DFT results

Within HSE06+D3, PrTeI in Pmmn, #59 (remark: 4f moments left out) is found to have a net magnetization of 0.00 Bohr magnetons per atom.

Within r2SCAN+rVV10, KIn2Sb2 in P63/mmc, #194 is found to have a net magnetization of 0.00 Bohr magnetons per atom.

Zr2Se3S3 in Pm, #6 was studied in r2SCAN+D4, where its net magnetization equals 0.00 Bohr magnetons per atom.

Within DFT-r2SCAN, InGeSe in R-3m, #166 is found to have a net magnetization of 0.00 Bohr magnetons per atom.

Within r2SCANh, Ag8MgAs7Se16 in P-1, #2 is found to have a net magnetization of 0.00 Bohr magnetons per atom.

MgBeGe2As4 in I-4, #82 was studied in DFT-r2SCAN, where its net magnetization equals 0.00 Bohr magnetons per atom.

Within HSEsol, LuAg16Ga7Al8Se32 in I-4 is found to have a net magnetization of 0.00 Bohr magnetons per atom.

Within DFT-r2SCAN, CsZnTl4 in Immm, #71 is found to have a net magnetization of 0.00 Bohr magnetons per atom.

Fe4CoAl2 in R3m was studied in DFT-r2SCAN, where its net magnetization equals 1.55 Bohr magnetons per atom.

Mg2TeSe in I-42d, #122 was studied in HSE06+D3, where its net magnetization equals 0.00 Bohr magnetons per atom.

Within optB88-vdW, TaSeS in P3m1, #156 is found to have a net magnetization of 0.00 Bohr magnetons per atom.

Within DFT-r2SCAN, CrMoO4 in Cmmm, #65 is found to have a net magnetization of 0.00 Bohr magnetons per atom.